RPBE at r2SCAN's lattice predicts that the Si_Ga-Hᵢ complex in CuAu-type InGaAs₂ (In and Ga in alternate (001) planes (the real alloy is mostly random), charge 0, Cs symmetry, local vibrational mode: the 2nd highest of 5, a bend or wag of H across its bond to Si) has an ω_harm (64-site cell, 1 k-point) of 864 1/cm. DFT-r2SCAN gives AlN:B (16.7 cat%), layered hexagonal structure with the layers fixed flat (εxx = εyy = -3% referred to the wurtzite phase's (0001) plane, one SQS realization, Al₄₀B₈N₄₈) (remark: not checked against measurements) an a lattice parameter of 2.931 angstrom and a lattice constant c of 5.315 angstrom. r2SCAN+rVV10//rev-vdW-DF2 gives the reaction SiClI* → SiCl* + I* on Si-terminated C49-TiSi2(021) (axes a < c < b) (remark: not checked against measurements) an energy of reaction with all species adsorbed separately of -0.89 eV. r2SCAN + Boltzmann transport gives CsCl-type ScAl(110) roughened by a half-monolayer strip of its own atoms between two straight steps (steps about 14.3 Å apart, 96 Å² surface cell) (remark: this method missed its lab check on pure metals; the bare face reconstructs in a wider cell) a 1 - p (0 for a specular surface) of 0.380, a ⟨Δρ·d⟩ per surface, average over current directions, thick film of 14.34 μΩ cm nm, a (ρ − ρ_bulk)·t per surface of a thick film (current along [001], ∥ steps) of 4.47 μΩ cm nm and a surface-induced resistivity increment times thickness, Δρs·d, per surface (thick film, transport along [1-10], perpendicular to the steps) of 23.73 μΩ cm nm. DFT-r2SCAN predicts that polar orthorhombic (Pca21) ZrO₂ with Y on 6.25% of the cation sites and compensating vacancies on 1.56% of the O sites (+1% biaxial strain relative to the polar phase's (111) plane, lowest-energy orientation for this phase, one Zr₃₀Y₂O₆₃ SQS cell) (remark: not checked against measurements) has a relative energy with respect to the ferroelectric Pca2_1 film of 0.0 meV per formula unit. optB88-vdW//rev-vdW-DF2 gives the reaction Ru(CH2CHCHCH2)(PhEt)(g) + 4 NH3(g) → Ru(s) + PhEt(g) + 4 HCN(g) + 7 H2(g) (PhEt: ethylbenzene) (remark: this method missed its lab check, putting depositions too far uphill) a reaction energy from total electronic energies of 6.78 eV, a ΔG at 200 °C with each gas at 1 bar of 0.62 eV, a ΔG at 300 °C with each gas at 1 bar of -0.33 eV and a ΔG at 400 °C with each gas at 1 bar of -1.30 eV. DD-PBE0 on HSE06 geometries predicts that a Ptᵢ center in diamond cubic silicon (charge +1, spin 1/2, about C2h symmetry, nucleus: Si with 4 Si at 2.32 to 2.60 Å and 1 Pt at 2.41 Å, 2.6 Å from the atom with the most spin, mean of 4 alike) (remark: probably depends on the cell's size) has a local spin population from Voronoi analysis of 0.023 electrons. r2SCAN-D4/SMD//B3LYP-D4 predicts that aqueous-phase Si–O bond scission by H₃PO₄ + H₃O⁺ in the SiO₂ model cluster SiF₃-OSi(OH)₃ (1 M pre-complexed etchant, +3 explicit H2O, associative route, alternative to the lowest route found) (remark: this method missed its lab check) has a largest free energy barrier at 25 °C measured from the reactants or any preceding minimum of 44.8 kJ/mol. PBEsol on rescaled r2SCAN geometries gives an additional H atom in a-Ir₄₅Ta₅₅ (one cell, most stable site, distances to neighboring Ta atoms 1.95, 1.95 and 1.98 Å, without ZPE correction) (remark: the same calculation in r2SCAN missed its lab check on diffusion barriers; a learned potential made the glass) a solution energy per atom at the most stable site relative to H₂ gas of -0.67 eV. rev-vdW-DF2 predicts that Cu self-diffusion along the coincidence interface of Cu(111) with two sheets of 2H-MoS2 (19:12 heterointerface supercell, azimuthal angle 6.6°, misfit strain of -0.2% and -0.2% accommodated in MoS₂) (remark: the same calculation in r2SCAN missed its lab check; an idealized interface) has an activation energy for Cu vacancy migration along [-101] of 0.73 eV, an activation energy for Cu vacancy migration along [1-21] of 0.73 eV, a Cu self-interstitial migration energy along [-101] of 0.90 eV and a Cu self-interstitial migration energy along [1-21] of 0.90 eV. LAK on r2SCAN geometries predicts that an O atom (bonded to 1 In and 2 Ga at 1.83 to 2.17 Å) in low-density a-InGaZnO₄ (ρ = 5.24 g/cm³) (pristine, quenched model 7) (remark: such values missed their lab check; a learned potential made the glass; the sign means little, as η is near 1) has a ¹⁷O quadrupole coupling constant (C_Q) of -4.51 MHz. harmonic transition-state theory on r2SCAN+rVV10//rev-vdW-DF2 predicts that the reaction CH3CH* → CH2CH* + H* on Al/Ni-terminated NiAl(110) (remark: the same calculation in rev-vdW-DF2 missed its lab check on barriers) has a log10 kf(200 °C) in s⁻¹ of 8.2, a log10 kf(300 °C) in s⁻¹ of 8.9, a log10 kf(400 °C) in s⁻¹ of 9.5 and a log10(k_rev/s⁻¹) at 300 °C, per site at unit coverages of 6.5. DFT (LDA) predicts that TiO₂ in the rutile structure with B on 2 of the Ti sites and 1 O site left vacant in 8 formula units (configuration: lowest energy found, geometry: stress-free, space group: P1, axes: ideal rutile with a ≤ b, single domain, 0 K, fixed strain) (remark: the same calculation in r2SCAN+rVV10 missed its lab check; the rutile cell is probably only metastable; the cell is polar, so this may be a frozen ferroelectric's response; undoped rutile TiO2 comes out much too soft) has a large-signal permittivity along c over ±1 MV/cm of 39.5, an induced dipole moment per unit volume at 1 MV/cm along +c or −c, whichever is dielectrically stiffer of 3.37 μC/cm², an energy-storage density W at E = 1 MV/cm (E ∥ c, stiffer polarity) of 1.68 J/cm³, an induced dipole moment per unit volume at 1 MV/cm along +c or −c, whichever is dielectrically softer of 3.44 μC/cm² and an electrostatic energy density stored under a field of 1 MV/cm applied in the softer sense of the c axis of 1.72 J/cm³. scalar-relativistic r2SCAN predicts that an isolated pair of neutral Y atoms (lowest electronic state found) has an E_HOMO at R = 2.2 Å of -2.72 eV, an E_HOMO at R = 2.4 Å of -2.72 eV and an E_HOMO at R = 2.6 Å of -3.22 eV. transition-state theory on optB88-vdW//r2SCAN+rVV10 predicts that the reaction Si(nBu)(OH)3 → Si(nBu)(OH)2* + OH* (Si(nBu)(OH)3 = butyltrihydroxysilane) on bare W(110) (1.13 nm² cell, gas at 10 Pa) (remark: r2SCAN+rVV10 missed its lab check on sticking probabilities) has a log10 of the reverse rate constant in s⁻¹ at 250 °C of 6.2. rev-vdW-DF2 gives the Mo_Te substitution with a neighbouring V_Te on the far side of free-standing 1L 2H-MoTe₂ (remark: not checked against measurements) a pairing energy (positive = bound) for neutral pair from neutral constituents of 0.77 eV.